DFT results

ordered Al0.25Ga0.75Sb (P-43m, No. 215) | DFT-HSE06 (remark: doubtful: it includes the strain energy of another functional's geometry) | formation energy referenced to the F-43m phases of AlSb and GaSb 0.627 meV atom⁻¹